First-principles data

4H-carborundum, ruthenium at an interstitial site (Ru(i)), total spin moment of 1 μB in the +1 charge state and 0 μB in the 0 charge state, with a metastable structure in the +1 charge state
functional: DFT-r2SCAN
remark: one charge is never the lowest (negative U); such energies were too low in their lab check
vertical emission energy if radiative (electron capture at charge +1): 1.04 eV
vertical photoionization energy (electron release from charge 0): 1.85 eV
vertical emission energy if radiative (hole capture at charge 0): 0.75 eV
vertical photoionization energy (hole release from charge +1): 1.57 eV

diamond cubic Si in Fd-3m, Ge on Si's site next to Te on Si's site, net spin 1 μB at charge +1 and 0 μB at charge 0
functional: DD-r²SCAN
remark: depends on the cell's size; such values missed their lab check
vertical emission energy if radiative (electron capture at charge +1): 0.15 eV
vertical photoionization energy (electron release from charge 0): 0.18 eV
vertical emission energy if radiative (hole capture at charge 0): 0.96 eV
vertical photoionization energy (hole release from charge +1): 0.99 eV

cubic Y2O3 in Ia-3, interstitial O, net spin 1 μB at charge -1 and 0 μB at charge -2
functional: DFT-HSE06
remark: one charge is never the lowest (negative U); the host also self-traps holes; such energies were too low in their lab check
vertical emission energy if radiative (hole capture at charge -2): 0.41 eV
vertical photoionization energy (hole release from charge -1): 3.35 eV

monoclinic hafnium dioxide in P2_1/c, lanthanum–copper defect pair (La(Hf)–Cu(i)), total spin moment of 0 μB in the +2 charge state and 1 μB in the +1 charge state, with a metastable structure in the +1 charge state
functional: HISS
remark: such values missed their lab check
vertical emission energy if radiative (electron capture at charge +2): 4.08 eV
vertical photoionization energy (electron release from charge +1): 6.44 eV

alpha-quartz silicon(IV) oxide, arsenic–zirconium defect pair (AsSi–ZrSi), spin-polarized, total moment 1 μB at charge state 0 and 0 μB at charge state -1
functional: DFT-r2SCAN
remark: one charge is never the lowest (negative U); such energies were too low in their lab check
vertical emission energy if radiative (electron capture at charge 0): 1.80 eV
vertical photoionization energy (electron release from charge -1): 5.34 eV
vertical emission energy if radiative (hole capture at charge -1): 1.27 eV
vertical photoionization energy (hole release from charge 0): 4.81 eV

β-Ga2O3 in C2/m, N on O's site next to a vacancy of O, on the O site with 4 Ga neighbours at a mean 2.01 Å and the O site with 3 Ga neighbours at a mean 1.87 Å, net spin 1 μB at charge +2 and 0 μB at charge +1, in a metastable form at charge +1
functional: DD-r²SCAN
remark: such values missed their lab check
vertical emission energy if radiative (electron capture at charge +2): 1.25 eV
vertical photoionization energy (electron release from charge +1): 3.58 eV

anatase titanium(IV) oxide in I4_1/amd, nitrogen substitutional on oxygen (NO), total spin moment of 1 μB in the +2 charge state and 0 μB in the +1 charge state, with a metastable structure in the +2 charge state
functional: HISS
remark: one charge is never the lowest (negative U); the host also self-traps holes; such values missed their lab check
vertical emission energy if radiative (hole capture at charge +1): 1.58 eV
vertical photoionization energy (hole release from charge +2): 4.44 eV

m-zirconium oxide, gallium substitutional on zirconium (GaZr), total spin moment of 2 μB in the +1 charge state and 1 μB in the 0 charge state, with a metastable structure in the +1 charge state
functional: DFT-r2SCAN
remark: the same atoms are lower as another defect; one charge would lose its carrier to a band; such energies were too low in their lab check
vertical emission energy if radiative (electron capture at charge +1): 3.48 eV